a-In$_{2}$Ti$_{2}$O$_{7}$/Ge$_{7}$Sn interface by r²SCAN (remark: a learned potential made the glass; this method failed its lab check) => volumetric mass density of the gate dielectric 5.030 g cm⁻³, optical permittivity of the dielectric 4.481
c-BN(110)/cubic YNiBi(110) heterointerface by r2SCAN+rVV10 with HSE06 band edges => barrier height for holes going from the film to the substrate -3.06 eV, barrier height for electrons going from the substrate to the film 2.52 eV
junction between β-Al$_{1.5}$Ga$_{0.5}$O$_{3}$ and β-Al$_{0.25}$Ga$_{1.75}$O$_{3}$, strained to β-Al$_{1.25}$Ga$_{0.75}$O$_{3}$ (001) by a dielectric-dependent hybrid with spin–orbit coupling (remark: this method failed a lab check: barrier for holes) => barrier height for holes going from the first layer to the second layer -0.253 eV
anti-ThCr2Si2-type La$_{2}$BiO$_{2}$(103)/cubic InSb(110) contact by r2SCAN+rVV10 with HSE06 band edges (remark: this method failed a lab check: a barrier's change between two metals on one substrate) => Schottky barrier height for electrons -0.46 eV, Schottky barrier height for holes 0.55 eV